crystal; space group; system; experiment; theory; remark; result
monoclinic InAl4Sb5; Cm; neutral V_Al center (site 1 of 4), vs. pure elements, 30 atoms/cell; -; DFT (PBE); doubtful; formation energy E_f 2.4 eV
D022 ZrAl3; I4/mmm; (100) surface, 5.9 Å film; ZrAl3 (phase not stated): work function = 3.31 eV (1400 K, approximate); DFT (PBE); -; work function φ 4.1 eV
monoclinic Sc6AlIn3N10; Pm; -; -; DFT (PBEsol); -; "mean separation ⟨d⟩ between indium and its 6 closest neighbors 2.294 Å; mean separation ⟨d⟩ between aluminum and its 6 closest neighbors 2.163 Å"
CsCl-type AgCd(110); -; slab thickness = 11.7 Å; -; DFT (r2SCAN); -; "nearest-neighbor distance averaged over all atoms 2.890 Å; film thickness measured between the outermost atomic centers 9.758 Å; shortest interatomic contact 2.875 Å"
hcp Pd(0001); P6_3/mmc; slab thickness = 9.3 Å; Pd (phase not stated): work function = 5.2 eV (approximate, in vacuum); DFT (PBE); -; work function φ 5.3 eV
trigonal TiSnSe4; P-3m1; neutral V_Ti center, 24-atom supercell; -; PBE+D3(BJ); -; "mean outward relaxation of the nearest neighbours around the defect -0.097 Å; greatest distance moved by any host atom 0.656 Å"
monoclinic ZrTi3O8; Pm; substitutional vanadium impurity at the titanium site (site 1 of 3), 1 out of 6; -; DFT (PBEsol); -; "a-axis lattice constant 6.027 Å; unit-cell edge length b 3.785 Å; unit cell dimension c 9.135 Å; average bond length at the dopant site (5 nearest neighbors) 1.860 Å; ΔV_atom/V_atom -0.950 %"
monoclinic Ge3Si3N8; C2; Bi_Si center (site 2 of 2), 1 out of 6; -; DFT (r2SCAN); -; "a-axis lattice constant 9.630 Å; unit-cell edge length b 6.704 Å; unit cell dimension c 6.818 Å; average bond length at the dopant site (4 nearest neighbors) 2.170 Å; ΔV_atom/V_atom 6.260 %"